When a (100) slab of In₂Al₃P₂As₃ in C2, monoclinic (18.2 Å film) is calculated with DFT (PBEsol), the IP is 4.79 eV. When a (112̄0) slab of Sn₂Ge₃SeTe₄ in R3m, rhombohedral (8.7 Å film) is calculated with HISS, the electron affinity χ is 3.92 eV. We ran DFT (PBEsol) on TaV₄Ga₃ in Immm, orthorhombic and found that its formation energy per atom is -0.19 eV/atom. When Zr₂TiSnO₈ in Pmma, orthorhombic is calculated with DFT (PBEsol), the formation energy per atom is -2.91 eV/atom.